Computed values

At the r2SCAN meta-GGA level, Y at the fcc Cu Σ9 (221)[11̄0] symmetric tilt GB (solute concentration at the boundary of 1 atom/0.77 nm²) (remark: this method missed its lab check) shows an impurity segregation energy from substitutional solution in bulk copper, energetically most favourable site (negative if bound) of -1.32 eV.

According to r2SCAN+rVV10, Co at the coherent interface of Cu(111) with two sheets of h-BN (one solute atom per 0.66 nm², matched at 1:1 surface cells, rotated by 0°, BN strained by 0.7% and 0.7%) (remark: not checked against measurements; an idealized interface, with no sites tried inside the BN) has an impurity segregation energy from substitutional solution in bulk copper, energetically most favourable site (negative if bound) of 0.01 eV.